Within r2SCAN, a Zn atom (bonded to 4 O at 1.86 to 2.37 Å) in amorphous InGaZnO4 of low density (5.24 g/cm³) (defect-free, quenched sample 6) (remark: such values missed their lab check; a learned potential made the glass) is found to have a ⁶⁷Zn NQCC (C_Q) of 36.5 MHz and a η (EFG) of 0.74.